When a Li$_{2}$MnW$_{2}$O$_{8}$(01$\bar{1}$) slab in P$\bar{1}$ is calculated with r2SCAN+U, the surface energy σ is 0.71 J/m².